Simulation summary

Calculations on Sr5Mn5O13 in P4/m with r2SCAN+U yield a max. atomic moment of 3.21 μ_B and a magnetization of 0.00 T. With DFT-PBE, we obtain for ordered Cs0.5Na0.5Cl in Fddd, No. 70 an enthalpy of formation of -1.83 eV atom⁻¹. Calculations on Ba3Pd2O4Br2 in I4/mmm with rev-vdW-DF2 yield an enthalpy of formation of -1.90 eV atom⁻¹. With DFT-r2SCAN, we obtain for Tc3Ta3BP2 in P-62m, No. 189 a net magnetization of 0.00 Bohr magnetons per atom. Calculations on PbNi2Y2 in P4/mbm, No. 127 with DFT-r2SCAN yield a crystal density of 8.21 g/cm3, an E_hull (compound itself excluded from the hull) of 64 meV atom⁻¹, an atomization energy per atom of 4.55 eV atom⁻¹ and a density of states at the Fermi energy of 0.57 per eV per atom. Calculations on AgLi5S3 in Imm2, No. 44 with r2SCANh yield an enthalpy of formation of -1.29 eV atom⁻¹. With DFT-HSE06, we obtain for PaO2I in C2/m, No. 12 a theoretical min. direct gap of 1.79 eV. With r2SCAN+U, we obtain for ScPt2CoO6 in Imma, No. 74 a cell volume per atom of 10.7 Å³ per atom. Calculations on Y2EuTe4 in R-3m, No. 166 with DFT-PBE yield a crystal density of 5.47 g/cm3, an E_hull (compound itself excluded from the hull) of 50 meV atom⁻¹ and an atomization energy per atom of 4.32 eV atom⁻¹. Calculations on SrLi4 in I4/mmm, No. 139 with DFT-r2SCAN yield an enthalpy of formation of 0.04 eV atom⁻¹. With r2SCAN+D4, we obtain for Ti2OTe2 in I4/mmm, No. 139 an enthalpy of formation of -1.67 eV atom⁻¹. Calculations on Co5Nb4Sb5 in I-4, No. 82 with DFT-r2SCAN yield a cell volume per atom of 18.2 Å³ per atom. Calculations on Fe2OF4·2H2O in Cmce, No. 64 with r2SCAN+U yield a theoretical min. direct gap of 3.54 eV. Calculations on ordered Na0.5Li0.5BeN in P2/c, No. 13 with r2SCAN+rVV10 yield an enthalpy of formation of -0.17 eV atom⁻¹. Calculations on Mn3Cs2Te4 in Ibam, No. 72 with DFT-r2SCAN yield an enthalpy of formation of -0.97 eV atom⁻¹. With DFT-r2SCAN, we obtain for Be2RhMn in Fm-3m, No. 225 an enthalpy of formation of -0.49 eV atom⁻¹. Calculations on Zr2SF in P6_3/mmc, No. 194 with DFT-PBE yield a net magnetization of 0.00 Bohr magnetons per atom. Calculations on CdIr4NaGe4 in P4/mmm, No. 123 with DFT-r2SCAN yield a cell volume per atom of 17.6 Å³ per atom. With DFT-r2SCAN, we obtain for Ni2YO4 in I4_1/a, No. 88 an enthalpy of formation of -2.12 eV atom⁻¹. Calculations on Gd2CSe in P63/mmc with DFT-PBE yield a theoretical bandgap energy of 0.00 eV. With DFT-r2SCAN, we obtain for MnCaGe in P4/nmm, No. 129 an enthalpy of formation of -0.62 eV atom⁻¹. With DFT-r2SCAN, we obtain for SnAg2As2O6 in P-3m1, No. 164 a theoretical bandgap energy of 2.25 eV. With r2SCAN+U, we obtain for manganese(II) chloride in P2/m, No. 10 a net magnetization of 1.11 Bohr magnetons per atom. Calculations on MgH6C2O6S2 in P-3, No. 147 with r2SCAN+rVV10 yield a cell volume per atom of 12.1 Å³ per atom. Calculations on VZnCuSe4 in I-4, No. 82 with r2SCAN+rVV10 yield a crystal density of 5.20 g/cm3, an atomization energy per atom of 3.61 eV atom⁻¹ and a density of states at the Fermi energy of 0.117 per eV per atom. With DFT-r2SCAN, we obtain for Sr2ScRuO6 in Fm-3m a cell volume per atom of 12.7 Å³ per atom. With r2SCAN+U, we obtain for Mn2O4H in Pmc2_1, No. 26 a bulk modulus B0 of 112 GPa. With r2SCAN+U, we obtain for CrCoZnO4 in P-4m2, No. 115 a crystal density of 5.78 g/cm3. Calculations on TcNb4Eu5O20 in C2/c, No. 15 with DFT-r2SCAN yield an enthalpy of formation of -3.01 eV atom⁻¹. With r2SCAN+U, we obtain for BaSr3Nb2Mo2O12 in P-4 a net magnetization of 0.00 Bohr magnetons per atom. Calculations on TiBeLa2O6 in R-3, No. 148 with DFT-HSE06 yield a cell volume per atom of 10.9 Å³ per atom. Calculations on Fe2LiF6 in P4_2/mnm, No. 136 with DFT-PBE yield a net magnetization of 0.00 Bohr magnetons per atom.